{"formula": "ZrRhAu2", "sg": "I-4m2", "xc": "DFT (r2SCAN)", "interband imaginary permittivity ε″ at 3 eV": 19, "interband imaginary permittivity ε″ at 5 eV": 9.8}
{"formula": "Pd2Y7Se2", "sg": "Imm2, no. 44", "xc": "DFT (r2SCAN)", "ΔE_f [eV atom⁻¹]": -1.07}
{"formula": "Am2CoO4", "sg": "P-1, no. 2", "xc": "r2SCAN+U", "mean Bader basin volume V_Bader of Co [Å³]": 8.0, "mean Bader basin volume V_Bader of Am [Å³]": 18.0, "mean Bader basin volume V_Bader of O [Å³]": 12.0}
{"formula": "HgBiKS3", "sg": "P21/m, no. 11", "xc": "r2SCAN+rVV10", "Hg–S nearest-neighbor distance [angstrom]": 2.53, "Bi–S nearest-neighbor distance [angstrom]": 2.57, "K–S nearest-neighbor distance [angstrom]": 3.22}
{"formula": "GeTeSe", "sg": "P1, no. 1", "xc": "r2SCAN+rVV10", "bulk modulus B [GPa]": 22}
{"formula": "Sr3Si2P4", "sg": "C2/c, no. 15", "xc": "r2SCAN with spin–orbit coupling", "spin splitting of the valence band [meV]": 0.00, "valence-band spin-splitting constant [eV Å]": 0.00, "conduction band spin-splitting energy [meV]": 0.00, "spin-splitting parameter α of the conduction band [eV Å]": 0.00}
{"formula": "GaAgAu2", "sg": "P4/mmm, no. 123", "xc": "DFT (r2SCAN)", "Au 5d partial density of states at the Fermi level per eV per Au atom": 0.099, "Ag 4d partial density of states at the Fermi level per eV per Ag atom": 0.047, "Ga 4s partial density of states at the Fermi level per eV per Ga atom": 0.26, "Ga 4p partial density of states at the Fermi level per eV per Ga atom": 0.26}
{"formula": "hilgardite-type Eu2B5O9Cl", "xc": "DFT (r2SCAN)", "number of electrons in occupied 5d states per Eu atom": 0.7, "Eu 5d-band center vs. VBM (occupied states) [eV]": -6.69, "number of electrons in occupied 4f states per Eu atom": 7.0, "Eu 4f-band center vs. VBM (occupied states) [eV]": -0.15, "number of electrons in occupied 2p states per B atom": 1.0, "B 2p-band center vs. VBM (occupied states) [eV]": -9.50}